Calculated properties

At the DFT (PBE) level, MnFeCo2 (P2/m) (uniaxially strained by +3% along [100]) shows a volume of 12 Å³/atom.

At the DFT (PBE) level, TaVS5 (Pmn21) (remark: doubtful) shows a mean electron mass of 2.12 m_e.

At the DFT-LDA level, Pb7S6Se (R3m) (remark: doubtful: it relaxed to a cell whose proportions differ from the given one's by over 8%) shows a mean electron mass of 0.46 m_e.

At the HSE06@PBE level, Si2N2O (Cmc21) shows a calculated band gap of 6.4 eV.

According to r2SCAN meta-GGA, an ultrathin sheet of CrOF has an ionization energy of 7.0 eV.

According to HSE03, ordered In0.5Ga0.5Se (P-6m2) has a calculated band gap of 1.1 eV.

According to Tersoff (force field), ordered Si0.5Ge0.5 (I-4m2) ((001) in-plane biaxial strain of -2.4%) has an energy relative to the unstrained cell of 11.82 meV/atom and a mean in-plane stress, positive in tension of -3.767 GPa.

According to r2SCAN meta-GGA, VRuO4 (Cmmm) has a calculated band gap of 0.0 eV.